DFT results

Crystal & Space group & System & Functional & Result \\
\hline
Rh$_3$Co$_4$ & R-3m & - & r2SCAN & volume 12.4 Å³/atom \\
potassium tetrahydridoborate & P4$_2$/nmc & (001) face, d$_{slab}$ = 16.3 Å & LDA & ionization energy 6.69 eV \\
LaPb & I4$_1$/amd & (001) face, d$_{slab}$ = 22.1 Å & HSE06 & theoretical band gap 0.00 eV \\
Ni$_2$CuAl$_4$ & R-3m & (10-11) face, d$_{slab}$ = 10.4 Å & rev-vdW-DF2 & work function 4.53 eV \\
Hf$_4$C$_2$AsTe & P-6m2 & hafnium-site zirconium (site 1 of 2), 1 out of 16 & HSE06 & density of states within about 0.4 eV of the Fermi level 0.242 states/eV per atom \\
AgCu4F8 & C2/m & - & HISS & largest spin moment on one atom 0.797 μB \\
WAl$_{12}$ & Im-3 & aluminum-site beryllium, x_Be = 8.33% & LDA+SOC & density of states within about 0.4 eV of the Fermi level 0.419 states/eV per atom \\
Ba$_2$Pd$_4$SnSb$_3$ & P-4m2 & neutral antimony-site vacancy (4-fold site), 30-atom host supercell & HSE06 & density of states within about 0.4 eV of the Fermi level 0.455 states/eV per atom \\
BaPdTe & - & (110)-oriented slab, ~11 Å thick, indexed on the ordered crystal's axes & r2SCAN & theoretical band gap 0.68 eV \\
Pd$_5$Au$_2$Zn$_2$ & C2/m & - & PET-OMAD-S (machine-learned potential) & bulk modulus 168 GPa \\
Mg$_2$Cd$_2$SeTe$_3$ & Amm2 & - & r2SCAN & mean electron mass 0.16 m_e \\
KGaSe$_2$ & C2/c & - & PET-OMat-S (machine-learned potential) & lowest optical phonon at the zone centre (negative if imaginary) 25.68 cm⁻¹ \\